Calculated properties

Calculations on In diffusion by exchange with a vacancy in TaN (P-62m) (on Ta's site, paired with a vacancy of Ta, rich limits set by the pure elements or spontaneous vacancies, ignoring other compounds) with RPBE on r²SCAN geometries (remark: the same calculation in r2SCAN missed its lab check; may not be converged with the cell's size; diffusion in real samples may be far faster) yield a Q with thermal equilibrium vacancies (Ta-rich limit) of 6.60 eV and a Q with thermal equilibrium vacancies (N-rich limit) of 4.63 eV. With RPBE at r²SCAN's lattice, we obtain for Na on Zn's site next to Si on Zn's site in wurtzite ZnO (P63mc) (charge +1, C1 symmetry, local vibrational mode: the highest of 4, mainly a stretch of O-Si) (remark: its lab check passed, but had no case like this) a harmonic vibrational frequency of 895 cm^-1.